Calculated properties

According to HSE06 hybrid DFT, an atomically thin sheet of AsSbS$_{3}$ has a calculated lowest direct bandgap of 1.503 eV.

At the DFT-LDA level, NbHf3O8 (space group P2/m) (remark: doubtful) shows a N(E) within ~0.4 eV of E$_{F}$ of 0.262 states/eV per atom.

At the GGA-PBE level, AlGa$_{5}$N$_{6}$ (space group P31m) (-0.75% biaxial strain in the (0001) plane) (remark: without LO-TO splitting) shows a highest optical phonon frequency at Γ of 683 cm^-1.

At the PET-MAD-S 1.6 (machine-learned potential) level, technetium trioxide (space group Pm-3m) shows a polycrystalline shear modulus in the Voigt-Reuss-Hill approximation of 126.9 GPa, a Hill-averaged Young's modulus of 320.8 GPa, an elastic stiffness coefficient c$_{11}$ of 566.4 GPa, an elastic stiffness coefficient c$_{12}$ of 56.76 GPa, an elastic stiffness coefficient c$_{44}$ of 76.33 GPa and a Hill-averaged Poisson ratio of 0.264.

At the HSE06 hybrid DFT level, Ta$_{2}$S$_{5}$ (space group Pbam) (at 3 GPa) shows a calculated lowest direct bandgap of 1.226 eV.

At the GGA-PBEsol level, GeSi$_{2}$N$_{4}$ (space group Pm) (+1.6% uniaxial strain along [001]) shows an electron effective mass m* of 0.41 m_e.

At the GGA-PBEsol level, SnSiS$_{2}$Se$_{2}$ (space group C2) shows an a-axis lattice constant of 8.158 Å, a lattice parameter b of 9.448 Å, a cell length c of 5.693 Å, a ρ of 3.864 g cm⁻³, a mean nearest-neighbour (NN) spacing of 2.232 Å and an angle between the a and c axes of the conventional cell of 133.8 °.

Experimentally, MgSb2O6 (P42/mnm) has a = 4.68, c = 9.21 Å (byströmite, tapiolite type) and a density of 5.99 g/cm³ (byströmite, calculated from X-ray cell). At the r2SCAN meta-GGA level, byströmite (magnesium antimonate) shows an a-axis lattice constant of 4.664 Å, a cell length c of 9.261 Å, a ρ of 5.999 g cm⁻³ and a mean nearest-neighbour (NN) spacing of 1.991 Å.